At the r²SCAN level, TiP2 (space group P4/nmm) shows a calculated electronic band gap of 0.00 eV. At the r²SCAN level, NpFeC2 (space group Amm2, no. 38) shows a principal EFG component Vzz at the Fe site of 8.74 ×10²¹ V/m², a Fe quadrupolar asymmetry parameter ηQ of 0.69, a principal EFG component Vzz at the C site of 1.72 ×10²¹ V/m² and a C quadrupolar asymmetry parameter ηQ of 0.92. At the r²SCAN level, HfTiZnN (space group Cmcm, no. 63) shows a compression modulus of 169 GPa. According to r²SCAN, CaAu2In2 (space group P21/m) has a principal EFG component Vzz at the Ca site of 3.57 ×10²¹ V/m², a Ca quadrupolar asymmetry parameter ηQ of 0.04, a size of the Ca NMR quadrupolar coupling CQ of 3.52 MHz and a frequency of the uppermost Ca NQR line of 0.755 MHz. At the r²SCAN level, the 151Eu Mössbauer parameters of EuAlH5 (space group P2_12_12_1, no. 19) shows a Eu IS vs. EuF3 of -12.8 mm/s, a Eu quadrupole interaction eQV_zz of -3.32 mm/s, a principal EFG component Vzz at the Eu site of -2.64 ×10²¹ V/m² and a Eu quadrupolar asymmetry parameter ηQ of 0.34. At the r²SCAN level, NaLiThF6 (space group P42nm) shows a conduction-band effective mass of 17.00 m0. At the HSE level, In4I3Cl (space group Cmmm, no. 65) shows a calculated electronic band gap of 1.27 eV. According to r²SCAN, DyZn (space group Pm-3m, no. 221) has a volume per atom of 22.2 Å³ per atom. According to r²SCAN, Ti3NbSb (space group P-1) (remark: metallic, and in good metals electrons carry most of the heat) has a K/G of 2.36, a longitudinal acoustic velocity of 5.42 km/s, a vt of 2.82 km/s, an average sound velocity of 3.16 km/s, a Debye temperature TD of 359 K and a κph,min of 0.90 W m-1 K-1. According to r2SCAN+rVV10, NH3 (space group P2_13, no. 198) has a conduction-band effective mass of 0.51 m0. According to r²SCAN, Rb2Sn(OH)6 (space group R-3, no. 148) has a ΔE_hull of 0.0 meV per atom, an E_coh per atom of 3.82 eV per atom, a density of 3.81 g/cm3 and a formation energy with SOC of -1.436 eV per atom. According to r²SCAN, HfTi2Fe4As4 (space group Pm, no. 6) has an average Bader volume of Hf of 13.7 Å³, an average Bader volume of Ti of 10.6 Å³, an average Bader volume of Fe of 12.8 Å³ and an average Bader volume of As of 21.4 Å³. According to r2SCAN + SOC, MgFeAs (space group P4/nmm, no. 129) has a magnetic anisotropy constant K of -0.45 MJ/m³ and a MAE of -0.14 meV per magnetic atom. According to r2SCAN+rVV10, CeZrSe4 (space group C2/m, no. 12) has a volume per atom of 28.6 Å³ per atom. At the r2SCAN+U level, BaMnSi3O9 (space group P-6c2) shows a K/G of 1.92, a longitudinal acoustic velocity of 7.56 km/s, a vt of 4.19 km/s, an average sound velocity of 4.67 km/s, a Debye temperature TD of 592 K and a κph,min of 1.6 W m-1 K-1. According to r2SCAN+rVV10, RbNaCd2Cl6 (space group C2/c, no. 15) has a shortest Cd–Cl distance of 2.41 Å, a shortest Na–Cl distance of 2.69 Å and a shortest Rb–Cl distance of 3.15 Å.